First-principles data

At the DFT-HSE06 level, a 2D sheet of Zr2TiTe6 (remark: doubtful) shows a work function φ of 4.91 eV. According to DFT (LDA), the (001) surface of V2Pt (Fmmm) (11.7 Å film) has a work function φ of 5.11 eV. At the DFT-r2SCAN level, the La2Ru2Ga2C(010) surface (C2/m) (10.6 Å thin film) shows a work function φ of 3.53 eV. According to DFT-PBEsol, the AgCuAl3(110) surface (I4mm) (7.9 Å thin film) has a work function φ of 4.42 eV. At the MS-B86bl level, the YRhPO(100) surface (P4/nmm) (7.8 Å thin film) shows a work function φ of 3.86 eV. According to DFT-r2SCAN, the (100) surface of In6PSb5 (C2/m) (12.9 Å film) has a work function φ of 4.69 eV. According to DFT-r2SCAN, the PtAu(100) surface (Cmmm) (6.9 Å thin film) has a work function φ of 4.82 eV. According to DFT-r2SCAN, a (100)-oriented slab of Mo2CoB2 (ca. 11 Å thick) has a work function φ of 4.44 eV.